DFT results

- silicon, (Li_{i}–Zn_{Si}) defect complex, charge 0, spin 1/2, about C1 symmetry, nucleus: Si with 4 Si at 2.35 to 2.36 Å, 3.81 Å from the atom with the most spin: PBEsol on HSE06 geometries (remark: probably depends on the cell's size; the isotropic part lacks core polarization) A_iso(²⁹Si) -4.99 MHz, axial spin-dipolar term b of the ²⁹Si A-tensor (A∥ = a_iso + 2b) -2.63 MHz